DFT results

Task: estimate the LDA result for LaO$_2$SbY in I4mm.
Answer: density of states within about 0.4 eV of the Fermi level 0.165 states/eV per atom

Task: estimate the r²SCAN result for the point defect Na$_{\mathrm{Si}}$ in B2 ruthenium monosilicide (1 in 16) (remark: doubtful).
Answer: density of states within about 0.4 eV of the Fermi level 0.206 states/eV per atom

Task: estimate the r²SCAN result for Nb substituting for Zr in ZrZn3 in P63/mmc (1 in 6).
Answer: density of states within about 0.4 eV of the Fermi level 0.371 states/eV per atom

Q: What does SOGGA give for the point defect In$_{\mathrm{Si}}$ in CrIrSiV in F$\bar{4}$3m (25% In)?
A: The density of states within about 0.4 eV of the Fermi level is 0.671 states/eV per atom.

Q: What does TM give for the point defect W$_{\mathrm{Zr}}$ in Co$_2$Si$_2$Zr in I4/mmm (1 in 5)?
A: The density of states within about 0.4 eV of the Fermi level is 0.532 states/eV per atom.

Task: estimate the r2SCAN+D3(BJ)+SOC result for Pt2Sn3 in P63/mmc.
Answer: density of states within about 0.4 eV of the Fermi level 0.298 states/eV per atom

Q: What does GGA-PBEsol give for AlIn$_2$MgSn$_2$ in Ibam (remark: doubtful)?
A: The density of states within about 0.4 eV of the Fermi level is 0.348 states/eV per atom.

Q: What does GGA-PBEsol give for ordered FeGa$_4$Al$_{0.5}$In$_{0.5}$ in I4/m?
A: The density of states within about 0.4 eV of the Fermi level is 0.588 states/eV per atom, the spin polarisation near the Fermi level is -26.17 % and the largest spin moment on one atom is 0.929 μB.

Task: estimate the r²SCAN result for the point defect La$_{\mathrm{Ba}}$ (12-fold site) in Ba$_4$O$_{10}$Sc$_3$ in I4/mmm (1 in 8).
Answer: density of states within about 0.4 eV of the Fermi level 0.902 states/eV per atom

Task: estimate the r2SCAN+SOC result for W2B in I4/mcm.
Answer: density of states within about 0.4 eV of the Fermi level 0.488 states/eV per atom

Task: estimate the GGA-PBEsol result for Lu substituting for Sc (8-fold site) in Sc4PtZn2Ga in R-3m (1 in 16).
Answer: density of states within about 0.4 eV of the Fermi level 0.593 states/eV per atom

Task: estimate the HISS result for Pd$_5$S$_2$ in P$\bar{1}$.
Answer: density of states within about 0.4 eV of the Fermi level 0.343 states/eV per atom

Q: What does r2SCAN+SOC give for TiAl2 in C2/m?
A: The density of states within about 0.4 eV of the Fermi level is 0.439 states/eV per atom.

Q: What does r²SCAN give for the point defect Zr$_{\mathrm{Ca}}$ in AuCaSnY in F$\bar{4}$3m (25% Zr)?
A: The density of states within about 0.4 eV of the Fermi level is 0.550 states/eV per atom.

Task: estimate the r2SCAN+SOC result for the point defect Sc$_{\mathrm{Al}}$ (site 1 of 2) in D022 titanium trialuminide (1 in 27).
Answer: density of states within about 0.4 eV of the Fermi level 0.473 states/eV per atom

Task: estimate the HSE result for the neutral point defect V$_{\mathrm{Rh}}$ in BNiRh$_2$Sc in P4/mmm (30-atom cell).
Answer: density of states within about 0.4 eV of the Fermi level 0.152 states/eV per atom

Task: estimate the LDA result for AlFeSi in I4mm.
Answer: density of states within about 0.4 eV of the Fermi level 0.482 states/eV per atom, spin polarisation near the Fermi level -25.01 % and largest spin moment on one atom 0.798 μB

Task: estimate the HSEsol result for InMg$_7$Sn$_2$ in I4/mmm.
Answer: density of states within about 0.4 eV of the Fermi level 0.202 states/eV per atom

Task: estimate the LDA result for the point defect As$_{\mathrm{Ge}}$ in Co$_7$Ge$_6$Ti$_4$ in Im$\bar{3}$m (1 in 12).
Answer: density of states within about 0.4 eV of the Fermi level 0.822 states/eV per atom

Q: What does AM05 give for the point defect Li$_{\mathrm{Ag}}$ (site 2 of 2) in AgCo$_2$Cu$_2$ in P3m1 (25% Li)?
A: The density of states within about 0.4 eV of the Fermi level is 0.742 states/eV per atom, the spin polarisation near the Fermi level is -50.70 %, the net spin moment of the cell is 12.53 μB and the largest spin moment on one atom is 1.595 μB.

Q: What does r2SCAN+SOC give for Al$_2$Ga$_{19}$Ir$_6$Sc$_3$ in C2 (close pair)?
A: The density of states within about 0.4 eV of the Fermi level is 0.390 states/eV per atom.

Q: What does GGA-PBEsol give for the point defect Li$_{\mathrm{Pd}}$ (site 1 of 2) in La$_8$Pd$_5$Pt in I$\bar{4}$ (1 in 10)?
A: The density of states within about 0.4 eV of the Fermi level is 1.023 states/eV per atom.

Q: What does HSE12s give for the point defect Au$_{\mathrm{Zn}}$ in Ge$_2$Mg$_2$SrZn$_2$ in R$\bar{3}$m (1 in 8) (remark: doubtful)?
A: The density of states within about 0.4 eV of the Fermi level is 0.185 states/eV per atom.

Q: What does LDA give for CoCu in R3m?
A: The density of states within about 0.4 eV of the Fermi level is 0.946 states/eV per atom, the spin polarisation near the Fermi level is -54.79 % and the largest spin moment on one atom is 1.525 μB.

Q: What does HSE give for the neutral point defect V$_{\mathrm{Mg}}$ (site 1 of 5) in CaMg$_{14}$Zr in P4/mmm (32-atom cell)?
A: The density of states within about 0.4 eV of the Fermi level is 0.484 states/eV per atom.

Q: What does GGA-PBEsol give for a neutral Ti vacancy in TiTaMo4 in Cmmm (36-atom cell)?
A: The density of states within about 0.4 eV of the Fermi level is 0.738 states/eV per atom.

Task: estimate the r2SCAN+D4 result for Cu$_5$Mg in F$\bar{4}$3m.
Answer: density of states within about 0.4 eV of the Fermi level 0.342 states/eV per atom

Q: What does r²SCAN give for the neutral point defect V$_{\mathrm{Nb}}$ (next to 12 Fe, 1 Nb and 3 Y) in Fe$_8$Nb$_3$Y in P3m1 (36-atom cell)?
A: The density of states within about 0.4 eV of the Fermi level is 0.865 states/eV per atom, the spin polarisation near the Fermi level is -1.74 %, the net spin moment of the cell is 47.01 μB and the largest spin moment on one atom is 2.616 μB.

Q: What does HSE give for the point defect Nb$_{\mathrm{W}}$ (site 2 of 2) in Cr$_2$N$_5$W$_3$ in P$\bar{6}$m2 (1 in 12) (remark: doubtful: the cell isn't fully relaxed)?
A: The density of states within about 0.4 eV of the Fermi level is 0.547 states/eV per atom.

Task: estimate the GGA-PBEsol result for Li substituting for Nb in Nb3Te in Pm-3n (16.7% Li).
Answer: density of states within about 0.4 eV of the Fermi level 0.676 states/eV per atom

Task: estimate the HSE result for C$_7$NTa$_4$Ti$_4$ in C2/m (close pair).
Answer: density of states within about 0.4 eV of the Fermi level 0.235 states/eV per atom

Task: estimate the optB88-vdW result for the point defect Sb$_{\mathrm{Ge}}$ in GeNi$_5$Sn in P4/mmm (1 in 4) (remark: doubtful: the average over energy may be far from the value at the Fermi level itself, and can even change the other way).
Answer: density of states within about 0.4 eV of the Fermi level 0.468 states/eV per atom